{"formula": "bare Mo(110) vs. amorphous Si3N4, NH2 and NH densities 4.3 and 4.3 nm⁻²", "case": "initial uptake of bis(ethylbenzene)molybdenum after the inhibitor (dimethylamino)trimethylsilane (100 Pa; a layer with a one-molecule gap in each cell wherever it stays), P_prec = 10 Pa", "xc": "transition-state theory on rev-vdW-DF2//r2SCAN+rVV10 (no better than guessing on published processes)", "remark": "this method missed its lab check on sticking probabilities; first steps on ideal surfaces, not a film's selectivity; one patch of a glass that a learned potential made; the slab has a lower form; this approach missed its lab check on selectivity; uptake on Mo(110) may be too high; uptake on Si3N4 is rough", "log10(R_Mo(110)/R_Si3N4) for uptake at 150 °C": 19.3, "log10(R_Mo(110)/R_Si3N4) for uptake at 250 °C": 16.9, "log10(R_Mo(110)/R_Si3N4) for uptake at 350 °C": 15.3}